{"compound": "WC/2.6 nm HfO2/0.7 nm SiO2 gate stack whose contact plane contains 2 Re", "method": "PBEsol rigid separation", "ideal work of separation [J m-2]": 2.83}